First-principles data

Formula & System & Theory & Remark & A$_{iso}$(²⁹Si) [MHz] & Silicon-29 dipolar hyperfine coupling constant (A∥ − A$_{iso}$)/2 [MHz] \\
\hline
Si & (Mn$_{i}$–Au$_{Si}$) defect complex, charge -1, spin 5/2, about C3v symmetry, nucleus: Si with 4 Si at 2.36 to 2.44 Å and 1 Mn at 2.73 Å, 2.73 Å from the atom with the most spin, mean of 3 alike & DD-PBE0 on HSE06 geometries & sensitive to the k-mesh; the isotropic part lacks core polarization & -1.73 & -1.21 \\